DFT results

formula; space group; system; theory; remark; result; observed
4Hb-TaS2; -; +3% uniaxial deformation along [1-100], cell otherwise fixed; DFT (LDA); -; average DOS within approximately ±0.4 eV of the Fermi level 0.550 states/eV per atom; -
face-centered cubic Ar; -; -; DFT (LDA); -; ν_H 0.301; Poisson's ratio 0.27 (solid, 60 K, sonic)
HoSe; I4/mmm; uniaxial strain ε = +2% along [100]; DFT-PBEsol; doubtful; "unit-cell parameter c 5.746 Å; density 8.441 g/cm3; mean nearest-neighbour (NN) spacing 2.873 Å; first-shell Ho bond distance (max.) 2.890 Å; avg. transverse strain ε_T -0.529 %"; -
CaYPTe; R3m; lattice fixed to that of CaLaPTe; DFT-PBEsol; -; "elastic constant C33 74.89 GPa; elastic constant C44 31.80 GPa; ν_H 0.189; longitudinal wave speed c_L in a polycrystal 4.452 km/s; transverse sound velocity v_t of the polycrystalline aggregate 2.756 km/s; Debye temperature from elastic constants 295.0 K"; -